Computed values

CeTh7O16 (Fm-3m, no. 225) | r²SCAN | modulus of rigidity: 91 GPa | E: 237 GPa